First-principles data

crystal, symmetry, system, theory, result
ordered Ta2.5Nb0.5S4, Pm, -, vdW-DF-cx, DOS near EF (about ±0.4 eV) 0.400 states/eV per atom
La3Y2LuO9, P3m1, "-2.25% biaxial strain in the (10-10) plane, other dimensions held", SG4, CBM effective mass 1.90 mₑ
CaRuSi3, Cmmm, -, PBEsol, volume per atom 17.8 Å^3/atom
ordered Sc0.625Ga0.375N, C222, -, TASK, optical absorption threshold at 10 per micron 3.274 eV; 589 nm reflectivity 23.46 %; index of refraction at 589 nm 2.878; k (589 nm) 0.005; index of refraction at 193 nm 2.802; k (193 nm) 1.543